{"formula": "orthorhombic magnesium boride (MgB4)", "sg": "Pnma, No. 62", "case": "(100) face", "xc": "DFT (r2SCAN)", "E_surf [J/m2]": 1.90}
{"formula": "Heusler GaNbNi2", "xc": "DFT (r2SCAN)", "modulus of rigidity (G) [GPa]": 49, "modulus of elasticity in tension [GPa]": 137}
{"formula": "orthorhombic potassium sodium gallium arsenide (K2NaGaAs2)", "sg": "Ibam, No. 72", "xc": "r²SCANh", "ΔEf [eV atom⁻¹]": -0.66}
{"formula": "monoclinic As3Cd2PSi2", "sg": "C2, No. 5", "xc": "HSE06 with spin-orbit coupling where it matters, at 300 K", "m*_DOS,h (HSE06) [m0]": 0.33}